[r2SCAN] amorphous InGaZnO4 generated with a cooling rate of 3 K/ps, Ga atom (bonded to 4 O; 3.61 Å from the defect) at an O vacancy (charge 0; the missing O was bonded to 3 In; nearest metals In at 1.9 Å, In at 2.0 Å, In at 2.1 Å, Zn at 2.9 Å and Ga at 3.4 Å) (remark: not checked against measurements; a learned potential made the glass; with the core hole its sign may differ): Ga 1s binding energy shift in the initial-state approximation, relative to the Ga mean in the pristine film = -0.42 eV, Ga 1s binding energy shift without final-state effects, relative to the same atom in the absence of the defect = 0.02 eV